Crystal & System & Method & Remark & Lower bound on the imaginary frequency of the transition state [cm^-1] \\
\hline
H/Ge(111) at a coverage of one H on every top-layer Ge atom & etch step (*Ge)SiBr3 + HF(g) + H2O(g) → *GeH + H2O(g) + SiBr3F(g) (HF breaking the last Si-Ge back bond, with H2O as the proton's relay), 1.25 nm² cell & r2SCAN+rVV10 & the saddle covers only a later part of the step; so low a frequency is only rough & 102 \\
clean InAs(110) surface & etch step HCl(g) → Cl (on 1 In) + H (on 1 As) (HCl splitting its H-Cl bond, starting over In and As), 1.57 nm² cell & r2SCAN+rVV10 & so low a frequency is only rough & 66 \\
α-cristobalite SiO2(101) with 4.9 single silanols per nm² & reaction O-Al(OMe)2* + H2O → O-Al(OH)(OMe)* + MeOH (co-reactant's ligand exchange; following O-H* + Al(OMe)3 → O-Al(OMe)2* + MeOH; the grafted Al is bonded to one O and one OH of the surface), 1.63 nm² cell & r2SCAN+rVV10 & - & 666 \\
amorphous InGaZnO4 with 6.9 OH per nm² & reaction O-H* + SiMe3(NHSiMe3) → O-SiMe3* + SiMe3(NH2) (first ligand exchange), 1.16 nm² cell & r2SCAN+rVV10 & one patch of a glass that a learned potential made; so low a frequency is only rough & 83 \\
bare AlN(10-10) & etch step CCl4(g) → CCl3 (on 2 Al) + Cl (on 1 Al), where the CCl3 is held only through its Cl, with no bond from its C to the surface (CCl4 breaking its C-Cl bond), 0.93 nm² cell & r2SCAN+rVV10 & so low a frequency is only rough & 160 \\
clean GaN(10-10) surface & etch step CF3I(g) → CF3 (on 1 Ga) + I (on 1 Ga), where the CF3 is held only through its F, with no bond from its C to the surface (CF3I breaking its C-I bond), 0.99 nm² cell & r2SCAN+rVV10 & so low a frequency is only rough & 34 \\
monoclinic HfO2(001) bearing 7.6 bridging OH per nm² (hydroxylated) & reaction O-Zr(C5H5)(NMe2)2* + H2O → O-Zr(C5H5)(NMe2)(OH)* + HNMe2 (co-reactant's ligand exchange; following O-H* + ZrCp(NMe2)3 → O-Zr(C5H5)(NMe2)2* + HNMe2; the grafted Zr is bonded to two O and one OH of the surface), 1.06 nm² cell & r2SCAN+rVV10 & so low a frequency is only rough & 131 \\
hydroxylated wurtzite ZnO(0001) surface with a bridging OH density of 5.6 nm⁻² & reaction O-SnMe3* + H2O → O-SnMe2(OH)* + CH4 (co-reactant's ligand exchange; following O-H* + SnMe4 → O-SnMe3* + CH4; the grafted Sn is bonded to one O of the surface), 1.08 nm² cell & r2SCAN+rVV10 & the polar slab has an unscreened field; the saddle covers only a later part of the step & 1092 \\
H/Si(100)-(2×1) with one H at each end of every dimer & reaction Si-H* + Y(MeCp)3 → Si-Y(MeCp)2* + MeCpH (ligand exchange on a hydrogen-ended surface), 1.18 nm² cell & r2SCAN+rVV10 & so low a frequency is only rough & 78 \\